Computed values

SCAN+rVV10 predicts that the Pb_Ag defect in CsAgO (I4/mmm, no. 139) (1 in 12) (remark: doubtful: it includes the strain energy of another functional's geometry) has a substitution energy E_sub of 0.54 eV.

PET-OMat-S (machine-learned potential) gives the In_Ga defect in Mg2Ga2Al3 (C2/m, no. 12) (1 in 8) a substitution energy E_sub of 0.46 eV.

PBEsol predicts that the Hf_La defect (site 1 of 2) in LaAlGe (lanthanum aluminum germanide) (P63/mmc, no. 194) (1 in 12) has a substitution energy E_sub of 2.03 eV.

BEEF-vdW predicts that C substituting for N (next to 3 W and 3 Y) in YWN2 (Pnma) (1 in 16) has a substitution energy E_sub of 1.57 eV.